Ag₇Cu₃ (010) surface [Amm2], 4.0 Å thick / DFT-HSE06 / calculated band gap: 0.0 eV
Ba₂HgSbBi (100) surface [Cmc2₁], 7.4 Å thick / DFT-r2SCAN / surface energy γ: 0.6 J/m²
Mg₄AgIn₅ (110) surface [P4/mmm], 9.1 Å thick / DFT-r2SCAN / surface energy γ: 0.6 J/m²
GeSi₃C₃Sn [Pm], bismuth incorporated on the tin sublattice (Bi_Sn), 1-in-4 replacement / DFT-PBEsol / density of states N(E) averaged over approximately EF ± 0.4 eV: 0.101 states/eV per atom
Hf₂Ge [I4/mcm], iridium incorporated on the hafnium sublattice (Ir_Hf), 1-in-16 replacement / DFT-HSE06 / ΔE_sub: 1.3 eV
Bi₂CN₁₇ [P1], pair in the close arrangement / PET-OMat-S+D3(BJ) (machine-learned potential) / defect pairing energy (negative when pairing is favourable): -1.170 eV
V₄Cr₂Mn₃ (101̄0) surface [P3̄m1], 13.9 Å thick / DFT-HSE06 (remark: doubtful: it includes the strain energy of another functional's geometry) / surface energy γ: 3.7 J/m²
Co4AgSe8 [F-43m], (001) surface, 10.0 Å film / r²SCAN+rVV10 (remark: doubtful: it includes the strain energy of another functional's geometry) / surface energy γ: 0.6 J/m²
CaYAgIn [F4̄3m], neutral antisite yttrium on the calcium sublattice (Y_Ca), 32-atom supercell, elemental reference states / SCAN+rVV10 (remark: doubtful: it includes the strain energy of another functional's geometry) / defect formation enthalpy ΔHf: -0.3 eV
TaWSSe3 [Cm], Sb substituting for Se (site 1 of 6), 1 in 12 / DFT-r2SCAN (remark: doubtful: it includes the strain energy of another functional's geometry) / ΔE_sub: 2.1 eV
Cd₆S₂Se₃Te (101̄0) surface [P31m], 6.4 Å thick / DFT-PBEsol / electron affinity (EA): 3.9 eV
V4CoNi4 [I4/mmm] / DFT-r2SCAN / ρ: 7.972 g/cm3 / average nearest-neighbor distance: 2.464 Å / lattice constant a: 7.775 Å / unit-cell parameter c: 3.428 Å / mean bond length at the Co site for 12-fold coordination: 2.485 Å / mean bond length at the Ni site for 12-fold coordination: 2.522 Å
Y2C3N6 [C2/m], Ru substituting for Y, 1 in 6 / PET-OMat-S (machine-learned potential) / ΔE_sub: 8.2 eV
Y₃PSe₂ [P3̄m1] / r²SCAN+D3(BJ) / density of states N(E) averaged over approximately EF ± 0.2 eV: 0.374 states/eV per atom
PbZnTe2 [P3m1], sheet, 2 layers / HSE06+D3 / calculated smallest direct gap: 1.687 eV / hole effective mass (harmonic mean over directions): 0.806 mₑ
Ba₃Au₃Ag₂ (110) surface [Cmcm], 8.8 Å thick / SG4 / density of states N(E) averaged over approximately EF ± 0.2 eV: 0.588 states/eV per atom